DFT results

LDA (VWN) gives Co3Si (Pm-3m) (+1.5% biaxial strain in the (111) plane) a total magnetic moment per atom of 0.4 μB/atom.
MGGAC predicts that 1T-vanadium diselenide (uniaxial strain ∥ [0001]: +2%, transverse dimensions constant) has a total magnetic moment per atom of 0.4 μB/atom.
r2SCAN+rVV10 gives rhombohedral InFeB₂O₆ (No. 148) (uniaxial strain ∥ [112̄0]: +2%, transverse dimensions constant) (remark: not the ground state) a total magnetic moment per atom of 0.5 μB/atom.
Measurements on unstrained MnPt3 (Cu3Au type, Pm-3m) find a saturation moment per atom of 1.03 μB (77 K). LDA+SOC gives cubic MnPt₃ (No. 221) (lattice parameters set to MnFe₃ values) a total magnetic moment per atom of 1.0 μB/atom.
PBEsol+SOC gives rhombohedral Ta₂Fe₃Mn (No. 166) a total magnetic moment per atom of 1.0 μB/atom.
AM05 gives cubic titanium aluminide (No. 227) a total magnetic moment per atom of 0.6 μB/atom.
GGA-PBEsol gives YCo2SiAs (I4mm) a total magnetic moment per atom of 0.2 μB/atom.
GGA-PBEsol predicts that orthorhombic Ni₂Pd₇ (No. 69) (remark: doubtful: two programs disagree under PBEsol) has a total magnetic moment per atom of 0.4 μB/atom.
GGA-PBEsol predicts that Hg2MnZnS2Se2 (Cm) (remark: not the ground state) has a total magnetic moment per atom of 0.6 μB/atom.
DFT-LDA gives L10 MnRh (No. 123) a total magnetic moment per atom of 2.0 μB/atom.
PBEsol+SOC gives tetragonal Ba₂SrRuO₆ (No. 87) (remark: not the ground state) a total magnetic moment per atom of 0.2 μB/atom.
GGA-PBEsol gives tetragonal Ba₂CuAuO₄ (No. 123) ((100) plane strained biaxially by -3%) a total magnetic moment per atom of 0.0 μB/atom.